* Ge5P12Se5 [#6]: r2SCAN+rVV10 formation energy with respect to competing phases 38 meV per atom
* HfS4Sn [#164]: HSE06+D3 formation energy with respect to competing phases 0 meV per atom
* GaGeLiO6Ti [#1]: r2SCAN formation energy with respect to competing phases 73 meV per atom
* Li2Ni19O32Si6 [#12]: r2SCAN formation energy with respect to competing phases 13 meV per atom